Compound	Method	Remark	Solute segregation energy from the preferred site in bulk molybdenum (negative for binding) [eV]
O diffusion along the Σ11 (332)[1-10] symmetric tilt grain boundary in bcc Mo	PBEsol	the same calculation in r2SCAN missed its lab check	-2.57